Computed values

We ran r²SCAN on Li3Al2 (space group R-3m) and found that its current spin polarisation (positive for majority spin) is 0.00 %.
We ran r²SCAN on CuTlAs (space group P4/nmm) and found that its current spin polarisation (positive for majority spin) is 0.00 %, its ω_p,min over all directions is 2.66 eV, its maximum plasma frequency over all directions is 5.52 eV, its ρ × λ is 15.6 10⁻¹⁶ Ω m², its best-axis resistivity scaling figure of merit ρ_0 × λ is 11.9 10⁻¹⁶ Ω m² and its ρ_0λ along the worst transport axis is 40.9 10⁻¹⁶ Ω m².